Computed values

Compound	System	Method	Remark	Maximum atomic displacement of O relative to its ideal position [Å]
rutile TiO2 codoped with 1 Y_Ti and 1 P_Ti per 16 f.u.	lowest-energy configuration found, zero stress, space group P1	r2SCAN+rVV10	not checked against measurements; the rutile cell can't hold a distortion that may lower it	0.78